Calculated properties

MgB$_{4}$(001)/Sr$_{2}$ZnN$_{2}$(110) interface by r2SCAN+rVV10 => work of separation 1.95 J/m2, minimum distance across the interface d$_{min}$ 1.54 Å, interfacial dipole shift 1.67 eV
Zn$_{3}$Mo$_{2}$O$_{9}$(101)/rhombohedral Al$_{2}$O$_{3}$(01$\bar{1}$2) interface by r2SCAN+rVV10 => work of separation 1.11 J/m2, minimum distance across the interface d$_{min}$ 1.82 Å, interfacial dipole shift 0.0649 eV
C2/m Ni3Sn4(001) on I-42m Cu2HgSiTe4(001) by r2SCAN+rVV10 (remark: this method failed a lab check: work of separation) => work of separation 0.878 J/m2
R3m CsGeI3(11-20) on Fm-3m CaO(100) by r2SCAN+rVV10 => work of separation 0.173 J/m2, minimum distance across the interface d$_{min}$ 3.20 Å, interfacial dipole shift 0.116 eV
C2/m AlNbO4(001) on Fm-3m PbS(111) by r2SCAN+rVV10 => work of separation 0.229 J/m2, minimum distance across the interface d$_{min}$ 2.97 Å, interfacial dipole shift -0.231 eV
InSe(0001) (P6$_{3}$/mmc)/NdOCl(001) interface by r2SCAN+rVV10 => work of separation 0.192 J/m2, minimum distance across the interface d$_{min}$ 3.50 Å, interfacial dipole shift -0.0362 eV
Pnma ZrPtGe(001) on P63/mcm Hf5Si3(0001) by r2SCAN+rVV10 => work of separation 3.91 J/m2, minimum distance across the interface d$_{min}$ 2.56 Å, Φ(ZrPtGe) − Φ(Hf$_{5}$Si$_{3}$) 1.36 eV
Pt(100)/ThSe(100) interface by r2SCAN+rVV10 => work of separation 3.91 J/m2, minimum distance across the interface d$_{min}$ 2.58 Å, Φ(Pt) − Φ(ThSe) 3.14 eV
LaBi(100)/YSe(100) interface by r2SCAN+rVV10 => work of separation 0.724 J/m2, minimum distance across the interface d$_{min}$ 3.21 Å, Φ(LaBi) − Φ(YSe) 1.06 eV
Zn(0001)/MoSi$_{2}$(110) interface by r2SCAN+rVV10 => work of separation 2.23 J/m2, minimum distance across the interface d$_{min}$ 2.66 Å, Φ(Zn) − Φ(MoSi$_{2}$) -0.0372 eV
Fm-3m MgO(100) on F-43m HoNiSb(100) by r2SCAN+rVV10 => work of separation 0.810 J/m2, minimum distance across the interface d$_{min}$ 2.00 Å, interfacial dipole shift -1.39 eV
Gd$_{2}$O$_{3}$(110)/Ga$_{2}$Se$_{3}$(010) interface by r2SCAN+rVV10 => work of separation 1.39 J/m2, minimum distance across the interface d$_{min}$ 1.84 Å, interfacial dipole shift -2.29 eV
R3m GeTe(11-20) on Pnma MgB4(101) by r2SCAN+rVV10 => work of separation 1.56 J/m2, minimum distance across the interface d$_{min}$ 2.09 Å, interfacial dipole shift 1.67 eV
InS(010)/BaCu$_{4}$S$_{3}$(011) interface by r2SCAN+rVV10 => work of separation 1.04 J/m2, minimum distance across the interface d$_{min}$ 2.26 Å, interfacial dipole shift 0.850 eV
P63/mmc AgAlO2(10-10) on F-43m InP(110) by r2SCAN+rVV10 => work of separation 0.759 J/m2, minimum distance across the interface d$_{min}$ 2.21 Å, interfacial dipole shift -0.325 eV
AlGaAs$_{2}$(100) [zincblende (110)]/Sr$_{2}$Ta$_{2}$O$_{7}$(010) interface by r2SCAN+rVV10 => work of separation 1.17 J/m2, minimum distance across the interface d$_{min}$ 1.89 Å, interfacial dipole shift 1.87 eV